DFT results

transition-state theory on rev-vdW-DF2//r²SCAN+rVV10 gives the reaction O-[C3H9Si]* + ZrCl4 → O-ZrCl3* + [C3H9Si]Cl at a full inhibitor layer of (dimethylamino)trimethylsilane (bound by SiMe3(NMe2) + H* → SiC3H9* + C2H7N; 2.8 per nm²) on amorphous SiO2 surface bearing 4.1 OH groups per nm² (1.45 nm² supercell, gas pressure 10 Pa) (remark: not checked against measurements; one patch of a glass that a learned potential made; the slab has a lower form; with estimated vibrations) a base-10 logarithm of the unimolecular rate constant from the adsorbed state in s⁻¹ at 250 °C of -4.4. r²SCAN predicts that H at the coincidence boundary between Cu (111) and 3C-SiC (-1-1-1) terminated by C (optimal segregation site, A = 0.72 nm² per solute, coincidence lattice of 13:9 surface meshes, azimuthal rotation 13.9°, SiC strained by -1.4% and -1.4%) (remark: an idealized interface, with no sites tried inside the SiC) has a distance from the H solute to the nearest C atom of 1.10 Å, a Q_Bader(H solute) of 0.00 e and a site volume of the H solute from Voronoi tessellation of 11.3 Å³. r²SCAN on r²SCAN+rVV10 geometries gives one Cl2 molecule in porous organosilicate glass (SiCOH) with a CH3:Si ratio of 2:3 (Si27C18O45H54 model) (diffusion bottleneck in a single cell, its center 2.9 Å from the closest atom of the guest-free glass, closest contact d(Cl–H) = 3.04 Å) (remark: not checked against measurements; the glass is a bond-switching model; for the intact gas, which may also react with the glass; what the saddle joins is unconfirmed; one of the path's saddles is unconfirmed, so the barrier may be too low; the top is approximate, as no saddle converged) an E_TS − E_gas for permeation (TS: highest point of the easiest path through the glass, gas: free-gas reference state) of -0.08 eV and a diffusion barrier (highest point on the lowest-barrier path through the glass, relative to the lowest-energy site) of 0.11 eV. RPBE predicts that the Σ17(334)[1-10] STGB in fcc Ag (remark: the same calculation in r2SCAN missed its lab check; a lower structure may exist; may depend on the cell's size) has a GBE (grain boundary energy) of 0.268 J m-2.